RPBE run on Mg migration along a Σ3 [1-10](112) symmetric tilt boundary of bcc-Mo (remark: the same calculation in r2SCAN missed its lab check) finished: E_segr vs the solute in its ground-state site in bulk Mo (<0 = bound) = 0.00 eV